Computed values

Compound	Symmetry	System	Theory	Remark	Result
Cu4Ni2Sn3Sb3	R32	(11-20) plane strained biaxially by +2%	DFT-PBEsol	-	density of states within about 0.4 eV of the Fermi energy 0.411 states/eV per atom; mean in-plane stress σ∥ (positive = tensile) 2.702 GPa
Ta3Nb5AlGaGe2	P1	-	HSE12s	-	density of states within about 0.4 eV of the Fermi energy 0.516 states/eV per atom; Ta8AlGaGe2–Nb8AlGaGe2 mixing energy (P422 endmembers as reference) -3.23 meV atom⁻¹
Zr3Sc3Ru2Pt4	I4/mmm	-	SG4	-	density of states within about 0.4 eV of the Fermi energy 0.633 states/eV per atom
Lu10CuAu	I4/mmm	+1.2% uniaxial deformation along [001]	DFT-PBEsol	-	density of states within about 0.4 eV of the Fermi energy 1.244 states/eV per atom; elastic strain energy 0.629 meV atom⁻¹; uniaxial tensile stress (negative in compression) 0.720 GPa
Hf2Nb2NiPd	P4mm	-	DFT-PBEsol	-	density of states within about 0.4 eV of the Fermi energy 0.804 states/eV per atom; HfNbPd–HfNbNi mixing energy (P4/nmm endmembers as reference) 7.155 meV atom⁻¹
Sr2Ca2Ru4SiGe3	I4mm	+2.4% biaxial strain in the (001) plane	DFT-PBEsol	-	density of states within about 0.4 eV of the Fermi energy 0.410 states/eV per atom; elastic strain energy 12.77 meV atom⁻¹; mean in-plane stress σ∥ (positive = tensile) 4.055 GPa
rock-salt copper(II) oxide	-	-	DFT (LDA)	-	density of states within about 0.4 eV of the Fermi energy 0.710 states/eV per atom
Y2Sc2As3S	Cmmm	-	r²SCAN+rVV10	-	density of states within about 0.4 eV of the Fermi energy 0.259 states/eV per atom
AlB2-type tantalum diboride	P6/mmm	-	DFT (r2SCAN)	-	density of states within about 0.4 eV of the Fermi energy 0.326 states/eV per atom; unscreened plasma energy averaged over polarisation directions 9.340 eV; ωp (basal plane) 9.196 eV; intraband plasma energy for polarisation parallel to the c axis 9.622 eV; ρ × λ (directional average) 5.746 10⁻¹⁶ Ω m²; (ρλ)_ab 5.852 10⁻¹⁶ Ω m²
Nb3CON	Imm2	-	DFT (LDA)	-	density of states within about 0.4 eV of the Fermi energy 0.202 states/eV per atom
Hf2ZrVZn2Ga2	C222	-	r²SCAN+SOC	-	density of states within about 0.4 eV of the Fermi energy 0.618 states/eV per atom
MnCuPt8	P4/m	-	hybrid DFT (HSE06)	not the ground state	density of states within about 0.4 eV of the Fermi energy 0.466 states/eV per atom; spin polarization around the Fermi energy -23.57 %; highest spin moment of any atom 4.269 Bohr magnetons
RhAl	R-3m	-	LAK	-	density of states within about 0.4 eV of the Fermi energy 0.304 states/eV per atom
Sc2Pt4ZnCd	Cmmm	-	DFT (r2SCAN)	-	density of states within about 0.4 eV of the Fermi energy 0.316 states/eV per atom; maximum phonon frequency at Γ (simulation cell) 285.4 1/cm; ScPt2Zn–ScPt2Cd mixing energy (I4/mmm endmembers as reference) 8.617 meV atom⁻¹
TiAlRu2	C2/m	-	BLYP	-	density of states within about 0.4 eV of the Fermi energy 0.603 states/eV per atom
HfMn3CuZn	R3m	-	PBEsol+SOC	-	density of states within about 0.4 eV of the Fermi energy 0.996 states/eV per atom
Li4Rh4PbSi3	I4mm	-	OFR2	-	density of states within about 0.4 eV of the Fermi energy 0.233 states/eV per atom
Ti4NbMo3C4	R3m	-	vdW-DF-C09	-	density of states within about 0.4 eV of the Fermi energy 0.805 states/eV per atom
Ag2GeTe3	Cm	-	r²SCAN+rVV10	-	density of states within about 0.4 eV of the Fermi energy 0.246 states/eV per atom
Ga5AlPSb5	P3m1	lattice parameters set to Ga5AlPAs5 values	DFT (r2SCAN)	-	density of states within about 0.4 eV of the Fermi energy 0.045 states/eV per atom
ordered Pd2Si0.75Ge0.25	I4mm	-	hybrid DFT (HSE06)	-	density of states within about 0.4 eV of the Fermi energy 0.128 states/eV per atom; Pd2Si–Pd2Ge mixing energy (P4/nmm endmembers as reference) 3.055 meV atom⁻¹
CdPbGeO4	Pmc2_1	-	DFT-PBEsol	-	density of states within about 0.4 eV of the Fermi energy 0.135 states/eV per atom
Ni4Mg3In5	P-43m	-	DFT (r2SCAN)	-	density of states within about 0.4 eV of the Fermi energy 0.509 states/eV per atom
Ba2PtZnSb2	Amm2	-	DFT (r2SCAN)	-	density of states within about 0.4 eV of the Fermi energy 0.471 states/eV per atom; maximum phonon frequency at Γ (simulation cell) 175.9 1/cm